Rb2PdSSe (100) surface (space group Cmc21), 3.7 Å thick film by HSE06 -> average distance from each atom to its closest neighbor 2.732 Å, slab thickness d between the centres of the outermost atoms 2.607 Å, smallest interatomic separation 2.339 Å
Zr2AlSi2, (100) slab, thickness ≈ 8 Å, indices referred to the ordered cell, Sn substituted for the outermost Al by PBEsol -> density of states N(E) averaged over approximately EF ± 0.2 eV 0.442 states/eV per atom